Simulation summary

Compound & Symmetry & System & Functional & Remark & Result \\
\hline
MgAl$_{2}$O$_{4}$ (magnesium aluminate) & Cmcm & holes & r²SCAN + spin-orbit coupling & - & Seebeck coefficient (1e+18 cm⁻³ doping, 600 K) 780 μV K⁻¹; Seebeck coefficient (1e+19 cm⁻³ doping, 600 K) 582 μV K⁻¹; Seebeck coefficient (1e+20 cm⁻³ doping, 600 K) 385 μV K⁻¹; Seebeck coefficient (1e+21 cm⁻³ doping, 600 K) 199 μV K⁻¹ \\
BiLaBa$_{2}$O$_{6}$ & C2/m & n-type conduction & HSE06 + spin-orbit coupling & - & Seebeck coefficient (1e+18 cm⁻³ doping, 600 K) -510 μV K⁻¹; Seebeck coefficient (1e+19 cm⁻³ doping, 600 K) -317 μV K⁻¹; Seebeck coefficient (1e+20 cm⁻³ doping, 600 K) -161 μV K⁻¹; Seebeck coefficient (1e+21 cm⁻³ doping, 600 K) -66 μV K⁻¹ \\
Ba$_{4}$Se$_{3}$S & R$\bar{3}$m & holes & HSE06 + spin-orbit coupling & - & Seebeck coefficient (1e+18 cm⁻³ doping, 600 K) 645 μV K⁻¹; Seebeck coefficient (1e+19 cm⁻³ doping, 600 K) 448 μV K⁻¹; Seebeck coefficient (1e+20 cm⁻³ doping, 600 K) 259 μV K⁻¹; Seebeck coefficient (1e+21 cm⁻³ doping, 600 K) 117 μV K⁻¹ \\
Ag2BiScS4 & P2/m & holes & HSE06 + spin-orbit coupling & - & Seebeck coefficient (1e+18 cm⁻³ doping, 600 K) 532 μV K⁻¹; Seebeck coefficient (1e+19 cm⁻³ doping, 600 K) 343 μV K⁻¹; Seebeck coefficient (1e+20 cm⁻³ doping, 600 K) 202 μV K⁻¹; Seebeck coefficient (1e+21 cm⁻³ doping, 600 K) 85 μV K⁻¹ \\
SrGa$_{2}$S$_{4}$ (strontium thiogallate) & Cccm & holes & r²SCAN + spin-orbit coupling & - & Seebeck coefficient (1e+18 cm⁻³ doping, 600 K) 708 μV K⁻¹; Seebeck coefficient (1e+19 cm⁻³ doping, 600 K) 510 μV K⁻¹; Seebeck coefficient (1e+20 cm⁻³ doping, 600 K) 313 μV K⁻¹; Seebeck coefficient (1e+21 cm⁻³ doping, 600 K) 124 μV K⁻¹ \\
3R-CuYO$_{2}$ & - & holes & r²SCAN + spin-orbit coupling & - & Seebeck coefficient (1e+18 cm⁻³ doping, 600 K) 862 μV K⁻¹; Seebeck coefficient (1e+19 cm⁻³ doping, 600 K) 664 μV K⁻¹; Seebeck coefficient (1e+20 cm⁻³ doping, 600 K) 465 μV K⁻¹; Seebeck coefficient (1e+21 cm⁻³ doping, 600 K) 266 μV K⁻¹ \\
AlGa$_{7}$O$_{12}$ & P$\bar{1}$ & n-type conduction & HSE06 + spin-orbit coupling & - & Seebeck coefficient (1e+18 cm⁻³ doping, 600 K) -424 μV K⁻¹; Seebeck coefficient (1e+19 cm⁻³ doping, 600 K) -232 μV K⁻¹; Seebeck coefficient (1e+20 cm⁻³ doping, 600 K) -81 μV K⁻¹ \\
ZnCd$_{2}$Hg$_{2}$Te$_{5}$ & I$\bar{4}$m2 & holes & r²SCAN + spin-orbit coupling & The undoped crystal's own electrons and holes change the coefficient by 10 μV/K or more up to 10¹⁹ per cm³ at 600 K and up to 10¹⁹ at 900 K, and the second set's often at heavier doping and lower temperature too. Those values, of which some even have their sign reversed, hang on the gap, and on giving electrons and holes the same relaxation time. r2SCAN usually makes a gap too narrow. HSE06 gives these bands a gap of 0.60 eV & Seebeck coefficient (1e+18 cm⁻³ doping, 600 K) 40 μV K⁻¹; Seebeck coefficient (1e+19 cm⁻³ doping, 600 K) 323 μV K⁻¹; Seebeck coefficient (1e+20 cm⁻³ doping, 600 K) 161 μV K⁻¹; Seebeck coefficient (1e+21 cm⁻³ doping, 600 K) 56 μV K⁻¹ \\
PtMgLa$_{2}$O$_{6}$ & R$\bar{3}$ & n-type conduction & HSE06 + spin-orbit coupling & - & Seebeck coefficient (1e+18 cm⁻³ doping, 600 K) -732 μV K⁻¹; Seebeck coefficient (1e+19 cm⁻³ doping, 600 K) -533 μV K⁻¹; Seebeck coefficient (1e+20 cm⁻³ doping, 600 K) -336 μV K⁻¹; Seebeck coefficient (1e+21 cm⁻³ doping, 600 K) -151 μV K⁻¹ \\
SnAg$_{2}$TeS$_{2}$ & Cmc2$_{1}$ & n-type conduction & HSE06 + spin-orbit coupling & - & Seebeck coefficient (1e+18 cm⁻³ doping, 600 K) -341 μV K⁻¹; Seebeck coefficient (1e+19 cm⁻³ doping, 600 K) -162 μV K⁻¹; Seebeck coefficient (1e+20 cm⁻³ doping, 600 K) -56 μV K⁻¹ \\
2H-silicon carbide & - & holes & r²SCAN + spin-orbit coupling & - & Seebeck coefficient (1e+18 cm⁻³ doping, 600 K) 678 μV K⁻¹; Seebeck coefficient (1e+19 cm⁻³ doping, 600 K) 480 μV K⁻¹; Seebeck coefficient (1e+20 cm⁻³ doping, 600 K) 285 μV K⁻¹; Seebeck coefficient (1e+21 cm⁻³ doping, 600 K) 117 μV K⁻¹ \\
PtK$_{3}$H$_{5}$ & P4/mbm & n-type conduction & HSE06 + spin-orbit coupling & - & Seebeck coefficient (1e+18 cm⁻³ doping, 600 K) -715 μV K⁻¹; Seebeck coefficient (1e+19 cm⁻³ doping, 600 K) -516 μV K⁻¹; Seebeck coefficient (1e+20 cm⁻³ doping, 600 K) -319 μV K⁻¹; Seebeck coefficient (1e+21 cm⁻³ doping, 600 K) -128 μV K⁻¹ \\
BaTa6O16 & Amm2 & holes & HSE06 + spin-orbit coupling & - & Seebeck coefficient (1e+18 cm⁻³ doping, 600 K) 698 μV K⁻¹; Seebeck coefficient (1e+19 cm⁻³ doping, 600 K) 500 μV K⁻¹; Seebeck coefficient (1e+20 cm⁻³ doping, 600 K) 302 μV K⁻¹; Seebeck coefficient (1e+21 cm⁻³ doping, 600 K) 117 μV K⁻¹ \\
NbOF$_{3}$ (niobium oxytrifluoride) & Cmcm & n-type conduction & r²SCAN + spin-orbit coupling & - & Seebeck coefficient (1e+18 cm⁻³ doping, 600 K) -641 μV K⁻¹; Seebeck coefficient (1e+19 cm⁻³ doping, 600 K) -442 μV K⁻¹; Seebeck coefficient (1e+20 cm⁻³ doping, 600 K) -245 μV K⁻¹; Seebeck coefficient (1e+21 cm⁻³ doping, 600 K) -66 μV K⁻¹ \\
AgTaO$_{3}$ (silver tantalate) & P4/mbm & n-type conduction & HSE06 + spin-orbit coupling & - & Seebeck coefficient (1e+18 cm⁻³ doping, 600 K) -660 μV K⁻¹; Seebeck coefficient (1e+19 cm⁻³ doping, 600 K) -462 μV K⁻¹; Seebeck coefficient (1e+20 cm⁻³ doping, 600 K) -268 μV K⁻¹; Seebeck coefficient (1e+21 cm⁻³ doping, 600 K) -101 μV K⁻¹ \\
BaPdI$_{4}$O$_{12}$ & P1 & n-type conduction & r²SCAN + spin-orbit coupling & - & Seebeck coefficient (1e+18 cm⁻³ doping, 600 K) -751 μV K⁻¹; Seebeck coefficient (1e+19 cm⁻³ doping, 600 K) -553 μV K⁻¹; Seebeck coefficient (1e+20 cm⁻³ doping, 600 K) -354 μV K⁻¹; Seebeck coefficient (1e+21 cm⁻³ doping, 600 K) -149 μV K⁻¹ \\
cubic double perovskite barium zinc tungstate & - & n-type conduction & HSE06 + spin-orbit coupling & - & Seebeck coefficient (1e+18 cm⁻³ doping, 600 K) -745 μV K⁻¹; Seebeck coefficient (1e+19 cm⁻³ doping, 600 K) -546 μV K⁻¹; Seebeck coefficient (1e+20 cm⁻³ doping, 600 K) -349 μV K⁻¹; Seebeck coefficient (1e+21 cm⁻³ doping, 600 K) -161 μV K⁻¹ \\
Na$_{4}$B$_{2}$O$_{5}$ & C2/c & n-type conduction & HSE06 + spin-orbit coupling & - & Seebeck coefficient (1e+18 cm⁻³ doping, 600 K) -502 μV K⁻¹; Seebeck coefficient (1e+19 cm⁻³ doping, 600 K) -306 μV K⁻¹; Seebeck coefficient (1e+20 cm⁻³ doping, 600 K) -130 μV K⁻¹ \\
AlTlO$_{2}$ & Fd$\bar{3}$m & n-type conduction & HSE06 + spin-orbit coupling & - & Seebeck coefficient (1e+18 cm⁻³ doping, 600 K) -492 μV K⁻¹; Seebeck coefficient (1e+19 cm⁻³ doping, 600 K) -299 μV K⁻¹; Seebeck coefficient (1e+20 cm⁻³ doping, 600 K) -148 μV K⁻¹; Seebeck coefficient (1e+21 cm⁻³ doping, 600 K) -135 μV K⁻¹ \\
Y$_{2}$Se$_{3}$ (yttrium(III) selenide) & Fddd & n-type conduction & HSE06 + spin-orbit coupling & - & Seebeck coefficient (1e+18 cm⁻³ doping, 600 K) -583 μV K⁻¹; Seebeck coefficient (1e+19 cm⁻³ doping, 600 K) -386 μV K⁻¹; Seebeck coefficient (1e+20 cm⁻³ doping, 600 K) -198 μV K⁻¹; Seebeck coefficient (1e+21 cm⁻³ doping, 600 K) -56 μV K⁻¹ \\
marcasite-type ruthenium diantimonide & - & holes & HSE06 + spin-orbit coupling & - & Seebeck coefficient (1e+18 cm⁻³ doping, 600 K) 478 μV K⁻¹; Seebeck coefficient (1e+19 cm⁻³ doping, 600 K) 405 μV K⁻¹; Seebeck coefficient (1e+20 cm⁻³ doping, 600 K) 237 μV K⁻¹; Seebeck coefficient (1e+21 cm⁻³ doping, 600 K) 113 μV K⁻¹ \\
WCa$_{2}$O$_{5}$ & P2$_{1}$/c & n-type conduction & r²SCAN + spin-orbit coupling & - & Seebeck coefficient (1e+18 cm⁻³ doping, 600 K) -775 μV K⁻¹; Seebeck coefficient (1e+19 cm⁻³ doping, 600 K) -576 μV K⁻¹; Seebeck coefficient (1e+20 cm⁻³ doping, 600 K) -379 μV K⁻¹; Seebeck coefficient (1e+21 cm⁻³ doping, 600 K) -185 μV K⁻¹ \\
SnCaTeO$_{6}$ & P$\bar{3}$1c & holes & r²SCAN + spin-orbit coupling & - & Seebeck coefficient (1e+18 cm⁻³ doping, 600 K) 827 μV K⁻¹; Seebeck coefficient (1e+19 cm⁻³ doping, 600 K) 629 μV K⁻¹; Seebeck coefficient (1e+20 cm⁻³ doping, 600 K) 431 μV K⁻¹; Seebeck coefficient (1e+21 cm⁻³ doping, 600 K) 237 μV K⁻¹ \\
InSbSe & Cm & electrons & r²SCAN + spin-orbit coupling & - & Seebeck coefficient (1e+18 cm⁻³ doping, 600 K) -436 μV K⁻¹; Seebeck coefficient (1e+19 cm⁻³ doping, 600 K) -247 μV K⁻¹; Seebeck coefficient (1e+20 cm⁻³ doping, 600 K) -125 μV K⁻¹; Seebeck coefficient (1e+21 cm⁻³ doping, 600 K) -82 μV K⁻¹ \\
InP$_{3}$ (indium triphosphide) & R$\bar{3}$m & n-type conduction & r²SCAN + spin-orbit coupling & The undoped crystal's own electrons and holes change the coefficient by 10 μV/K or more up to 10²⁰ per cm³ at 300 K, up to 10²⁰ at 600 K and up to 10²⁰ at 900 K, and the second set's often at heavier doping and lower temperature too. Those values, of which some even have their sign reversed, hang on the overlap, and on giving electrons and holes the same relaxation time. r2SCAN can close a real gap. HSE06 gives these bands no gap & Seebeck coefficient (1e+18 cm⁻³ doping, 600 K) 23 μV K⁻¹; Seebeck coefficient (1e+19 cm⁻³ doping, 600 K) 22 μV K⁻¹; Seebeck coefficient (1e+20 cm⁻³ doping, 600 K) 18 μV K⁻¹; Seebeck coefficient (1e+21 cm⁻³ doping, 600 K) -21 μV K⁻¹ \\
V$_{2}$Pd$_{3}$S$_{8}$ & P$\bar{3}$m1 & holes & r²SCAN + spin-orbit coupling & The undoped crystal's own electrons and holes change the coefficient by 10 μV/K or more up to 10¹⁹ per cm³ at 900 K, and the second set's often at heavier doping and lower temperature too. Those values hang on the gap, and on giving electrons and holes the same relaxation time. r2SCAN usually makes a gap too narrow. HSE06 gives these bands a gap of 1.71 eV & Seebeck coefficient (1e+18 cm⁻³ doping, 600 K) 756 μV K⁻¹; Seebeck coefficient (1e+19 cm⁻³ doping, 600 K) 559 μV K⁻¹; Seebeck coefficient (1e+20 cm⁻³ doping, 600 K) 362 μV K⁻¹; Seebeck coefficient (1e+21 cm⁻³ doping, 600 K) 174 μV K⁻¹ \\
TaCu$_{3}$TeSe$_{2}$S & Cm & holes & HSE06 + spin-orbit coupling & - & Seebeck coefficient (1e+18 cm⁻³ doping, 600 K) 520 μV K⁻¹; Seebeck coefficient (1e+19 cm⁻³ doping, 600 K) 326 μV K⁻¹; Seebeck coefficient (1e+20 cm⁻³ doping, 600 K) 162 μV K⁻¹; Seebeck coefficient (1e+21 cm⁻³ doping, 600 K) 87 μV K⁻¹ \\
Ag$_{2}$SiS$_{3}$ & P2$_{1}$/c & holes & r²SCAN + spin-orbit coupling & - & Seebeck coefficient (1e+18 cm⁻³ doping, 600 K) 717 μV K⁻¹; Seebeck coefficient (1e+19 cm⁻³ doping, 600 K) 519 μV K⁻¹; Seebeck coefficient (1e+20 cm⁻³ doping, 600 K) 322 μV K⁻¹; Seebeck coefficient (1e+21 cm⁻³ doping, 600 K) 137 μV K⁻¹ \\
Ga$_{4}$BaO$_{7}$ & Pmn2$_{1}$ & holes & HSE06 + spin-orbit coupling & - & Seebeck coefficient (1e+18 cm⁻³ doping, 600 K) 757 μV K⁻¹; Seebeck coefficient (1e+19 cm⁻³ doping, 600 K) 558 μV K⁻¹; Seebeck coefficient (1e+20 cm⁻³ doping, 600 K) 361 μV K⁻¹; Seebeck coefficient (1e+21 cm⁻³ doping, 600 K) 167 μV K⁻¹ \\
Bi$_{2}$GeO$_{5}$ & C2/c & n-type conduction & r²SCAN + spin-orbit coupling & - & Seebeck coefficient (1e+18 cm⁻³ doping, 600 K) -641 μV K⁻¹; Seebeck coefficient (1e+19 cm⁻³ doping, 600 K) -443 μV K⁻¹; Seebeck coefficient (1e+20 cm⁻³ doping, 600 K) -248 μV K⁻¹; Seebeck coefficient (1e+21 cm⁻³ doping, 600 K) -68 μV K⁻¹ \\
AlRb$_{3}$O$_{3}$ & C2/m & holes & HSE06 + spin-orbit coupling & The holes are so heavy that they may hop rather than move in bands, which the calculation assumes & Seebeck coefficient (1e+18 cm⁻³ doping, 600 K) 804 μV K⁻¹; Seebeck coefficient (1e+19 cm⁻³ doping, 600 K) 606 μV K⁻¹; Seebeck coefficient (1e+20 cm⁻³ doping, 600 K) 408 μV K⁻¹; Seebeck coefficient (1e+21 cm⁻³ doping, 600 K) 216 μV K⁻¹ \\
Mo$_{2}$ScTlO$_{8}$ & P$\bar{3}$m1 & holes & r²SCAN + spin-orbit coupling & - & Seebeck coefficient (1e+18 cm⁻³ doping, 600 K) 754 μV K⁻¹; Seebeck coefficient (1e+19 cm⁻³ doping, 600 K) 555 μV K⁻¹; Seebeck coefficient (1e+20 cm⁻³ doping, 600 K) 359 μV K⁻¹; Seebeck coefficient (1e+21 cm⁻³ doping, 600 K) 172 μV K⁻¹ \\